Computed values

- monoclinic CuHg2GaSe3S (Cc): MACE-MPA-0 (machine-learned potential) transverse speed of sound in a polycrystal 1.644 km/s, elastic Debye temperature 186.4 K